Calculated properties

Calculations on an unsupported (100) nanosheet comprising 6 cationic layers of orthorhombic Pca21-Hf₀.₅Zr₀.₅O₂ (P ∥ c, alternating Hf/Zr planes, 1×2 supercell, unpassivated, 1 Ba_Hf + 1 V_O per 51 Å² cell, dopants in the topmost cation layer of the face with the lower pre-doping vacuum level) with r2SCAN+rVV10 (remark: not checked against measurements) yield a site-averaged barium effective coordination number of 4.3, a ⟨d_bond⟩ of Ba of 2.622 angstrom, a mean Ba Bader charge of 1.61 e, a d_min(Ba–V_O) of 1.96 angstrom and an average change in bond vectors far from the dopants of 0.02 angstrom.